Computed values

ullmannite-type BiIrSe, (100) slab / the study of adsorption in HSE06+D4 (starting from r2SCAN+rVV10's structures) (remark: at this coverage) / E<sub>ads</sub>(H) from HSE06+D4 -0.63 eV
Lu<sub>5</sub>Co<sub>6</sub>Ni<sub>5</sub> in Imm2 / r2SCAN / V/N 14.4 Å3/atom
rock-salt BeO, (210) slab / r2SCAN (remark: perhaps lowered by a distortion) / surface energy per unit area 0.47 J/m2
TiTcO4 in P-421m / r2SCAN / V/N 10.8 Å3/atom
Al<sub>4</sub>SiO<sub>8</sub> in P2<sub>1</sub>/c / r2SCAN / calculated lowest direct bandgap 6.36 eV; vs measured: Al4SiO8 (mullite, Pbam): band gap 7.7 eV (single crystal, electron energy loss)
HfTi<sub>5</sub>N<sub>4</sub> in C2/m / r2SCAN / V/N 11.8 Å3/atom
Ni<sub>4</sub>O<sub>3</sub> in P2/m / r2SCAN / E<sub>f</sub> -0.84 eV/atom
NaLa(CN<sub>2</sub>)<sub>2</sub> in I422 / r2SCAN / crystal density 3.93 g cm⁻³ / energy relative to competing phases 14 meV/atom / E<sub>coh</sub> per atom 5.73 eV/atom
Ca<sub>4</sub>NiSn<sub>8</sub>P<sub>8</sub> in R-3m / HSE06 / calculated band-gap energy 0.00 eV
Sr3V2O8 in R-3m / r2SCAN / magnetization M 0.00 μB/atom
MgIn2SnAs4 in I-42m, (102) surface / r2SCAN+rVV10 / ionisation energy 5.18 eV
Ag<sub>3</sub>Ga<sub>3</sub>Te<sub>2</sub>O<sub>12</sub> in Ia-3d / r2SCAN / crystal density 6.59 g cm⁻³ / energy relative to competing phases 63 meV/atom / E<sub>coh</sub> per atom 4.01 eV/atom